Crystal & Space group & System & Method & Lowest of the three local vibrational mode energies of B (host atoms fixed) [meV] & Second-lowest of the three local vibrational mode energies of B (host atoms fixed) [meV] & ħω_max of the three B modes (fixed host) [meV] \\
\hline
Ni$_{2}$Si & Pnma & B$_{i}$ defect, most favorable position, B surrounded by 5 Ni and 3 Si atoms & r2SCAN meta-GGA & 60 & 76 & 95 \\
V$_{2}$AlC & P6$_{3}$/mmc & B$_{i}$ defect, most favorable position, B surrounded by 3 Al and 3 V atoms & r2SCAN meta-GGA & 23 & 77 & 77 \\